Calculated properties

F at the Σ13 (510)[001] symmetric tilt grain boundary in bcc W, Γ = 1/0.77 atoms/nm²
functional: r²SCAN
remark: not checked against measurements; the fracture surfaces are metastable
free-surface segregation energy, ΔE$_{seg}$^FS, relative to substitutional solute in bulk W, with the solute where cleavage leaves it (negative = segregation favored): -6.97 eV